Computed values

| formula | symmetry | functional | formation energy [eV/atom] |
|---|---|---|---|
| Zr4TlC2 | Cmcm | r²SCAN | -0.66 |